Compound, Space group, System, Method, Remark, Result, experiment
Ti6GaN, R-3, -, PBEsol, -, DOS within ~0.2 eV of EF 1.008 states/eV per atom; Voigt–Reuss–Hill shear modulus 62.87 GPa; modulus of elasticity (Hill average) 163.8 GPa; single-crystal elastic constant C11 223.6 GPa; single-crystal elastic constant C12 89.03 GPa; single-crystal elastic constant C13 90.34 GPa, -
LiZnBO3, P-1, -, r2SCAN+D3(BJ)-ATM, doubtful, direction-averaged hole mass mh (harmonic mean) 2.645 m0, -
Rb2NaTiOF5, I4mm, -, WC, doubtful: it includes the strain energy of another functional's geometry, formation energy -3.04 eV per atom, -
gamma-yttrium disilicate, No. 14, -, PBEsol, -, calculated band gap 4.97 eV, -
PdAl3, P21/m, -, PET-MAD-S 1.6 (machine-learned potential), -, mean atomic volume 15.1 Å³ per atom, -
fluorite-type erbium dihydride, -, (110)-plane biaxial strain: -1%, PBEsol, -, crystal density 8.367 g cm⁻³; mean nearest-neighbour distance 2.218 Å; shortest H–neighbor distance in the first coordination shell 2.218 Å; maximum distance from H to its first-shell neighbors 2.219 Å; (110) out-of-plane strain 0.598 %, "unstrained ErH2 (fluorite, Fm-3m): density 8.36 g/cm³"
rhombohedral Cs3Ag3P2, No. 166, -, LDA, -, calculated band gap 1.39 eV, -
Cu2CdGeTe4, I-42m, -, PBE0, -, calculated band gap 1.27 eV, -